Simulation summary

TiTaN2 (space group P-3m1, #164); PBEsol; average volume per atom 10.2 Å³ per atom
Rh2CuGa (space group Fm-3m); rev-vdW-DF2; E_f -0.32 eV per atom